[rVV10] CoB in Pnma (remark: doubtful): mean density of states in a window of roughly ±0.2 eV centred on EF = 0.187 states/eV per atom
[DFT (PBEsol)] Mg2MoN2Cl in P-6m2, W substituting for Mo, 1 in 4 (remark: doubtful): mean density of states in a window of roughly ±0.4 eV centred on EF = 0.410 states/eV per atom
[HSE06@PBE] AlN (10-10) surface, d_slab = 16.3 Å: calculated band gap Eg = 4.0 eV; vs expt.: bulk AlN (wurtzite, P63mc): band gap = 6.2 eV (300 K, direct)
[PW91] GaInS3 (11-20) surface in R3c, #161, d_slab = 12.9 Å: ionisation energy = 6.2 eV
[DFT (PBEsol)] PbSSnTe in Cm, #8: lattice parameter a = 7.463 Å, cell parameter along the b axis = 4.309 Å, unit-cell parameter c = 7.438 Å, theoretical density = 7.154 g/cc, mean nearest-neighbor separation = 2.973 Å, mean interatomic distance between tellurium and its 6 nearest neighbouring atoms = 3.158 Å
[PET-OMat-S+D3(BJ) (machine-learned potential)] ordered Sc0.75In0.25N in Pm-3m, #221, neutral missing In atom (v_In), 32-atom supercell, referenced to the pure elements: E_f = 4.6 eV
[DFT (r2SCAN)] CGe3Si4 in Amm2, #38, S incorporated on the C sublattice (S_C), site fraction 1/4 (remark: doubtful: it includes the strain energy of another functional's geometry): substitution energy E_sub = -2.6 eV
[LDA (VWN)] CuO in P42/mmc, #131: mean density of states in a window of roughly ±0.4 eV centred on EF = 0.581 states/eV per atom
[DFT-LDA] Bi2SbGaTe6 in Cm, sheet, 1 layer: ionisation energy = 5.3 eV
[PBE+D3(BJ)] Br2CuGaI2 in C2/m, #12 (remark: doubtful: the cell and its end members may not have kept one structure): ΔH_mix relative to CuGaBr4 (C2/m) and CuGaI4 (C2/m) = 2.767 meV per atom
[DFT (PBE)] hcp Mn in P63/mmc, (0001) surface, 16.1 Å film (remark: doubtful): E_vac − EF = 4.9 eV; vs expt.: Mn (I-43m): work function = 3.8 eV (photoelectric)
[PET-OMat-S+D3(BJ) (machine-learned potential)] CdB2H8 in P42nm: volume per atom = 9 A^3/atom
[PBE+D3(BJ)] STeW in P63mc, #186, 2D sheet, 1 layer thick: mean nearest-neighbor separation = 2.524 Å, out-of-plane distance between the outermost atoms = 3.407 Å, lattice parameter a = 3.324 Å
[DFT (PBEsol)] ordered CsZn0.5Cd0.5Cl1.5Br1.5 in P3m1, #156 (remark: doubtful: it includes the strain energy of another functional's geometry): ΔH_mix relative to Cs2Cd2Cl3Br3 (P-6m2) and Cs2Zn2Cl3Br3 (P-6m2) = 3.190 meV per atom
[PBE+D3] ordered GaSe0.5S0.5 in P3m1, #156, Cd incorporated on the Ga sublattice (Cd_Ga) (site 4 of 4), site fraction 1/16 (remark: doubtful: it includes the strain energy of another functional's geometry): substitution energy E_sub = 0.9 eV
[DFT (PBE)] TiGeSi in C2/c, (001) surface, 4.4 Å film: mean nearest-neighbor separation = 2.520 Å, slab thickness between the outermost nuclei = 2.435 Å, smallest interatomic separation = 2.414 Å